## monoclinic CsI4In2K (P2/m), neutral Cs-site vacancy (V_Cs), 32-atom cell, from the pure elements
PBEsol results
formation enthalpy: 2.94 eV

## RbAuS2 (P4/mbm)
HSE06 results
elastic tensor component C44: 7.49 GPa
VRH Poisson's ratio: 0.286
polycrystalline longitudinal sound velocity: 2.792 km s⁻¹
aggregate shear-wave velocity VS: 1.528 km s⁻¹
Debye temperature from elastic constants: 168.2 K

## trigonal Ga2Mn2S5 (P-3m1), neutral H interstitial defect (H_i), 36-atom cell, from the pure elements
rVV10 results
remark: not the ground state
formation enthalpy: 0.94 eV

## (1 0 0)-oriented tetragonal In2SnSrZn surface (I4mm), 9.5 Å film
r²SCAN+D3(BJ) results
γ_surf: 0.71 J m⁻²

## NiAs-type STi
HSE06 results
remark: doubtful: it includes the strain energy of another functional's geometry
formation energy: -1.54 eV per atom
experiment: formation enthalpy = -65 kcal/mol (298 K)

## cubic As3Ti4 (I-43d), Ti-site Mn (Mn_Ti), 1 in 16
SOGGA11 results
electronic DOS in a window of about ±0.4 eV centered on the Fermi energy: 0.872 states/eV per atom
near-EF spin polarization: -1.91 %
net μ_spin per cell: 3.478 μB
largest atomic spin magnetic moment: 3.169 μB

## cubic CuHfInNi (F-43m), Hf-site Ti (Ti_Hf), 1 in 8
PBEsol results
electronic DOS in a window of about ±0.4 eV centered on the Fermi energy: 0.438 states/eV per atom

## Mg2CoBr6 (P-31m), sheet, 1 layer
BEEF-vdW results
largest atomic spin magnetic moment: 2.469 μB

## hexagonal Bi3Ga3Zr10 (P-62m), neutral antisite Bi on the Zr sublattice (Bi_Zr) (next to 3 Bi, 2 Ga and 10 Zr), 32-atom cell
LDA results
electronic DOS in a window of about ±0.4 eV centered on the Fermi energy: 0.723 states/eV per atom

## triclinic Si5Sn2 (P1)
LDA results
electronic DOS in a window of about ±0.4 eV centered on the Fermi energy: 0.112 states/eV per atom

## (1 0 1)-oriented tetragonal Al3FeMn2 surface (P4/mmm), 5.4 Å film
HSE06 results
net spin moment: 1.74 μB per atom

## V2S (P4/nmm), neutral S vacancy, 24-atom cell
HSE06+D3(BJ) results
electronic DOS in a window of about ±0.4 eV centered on the Fermi energy: 0.538 states/eV per atom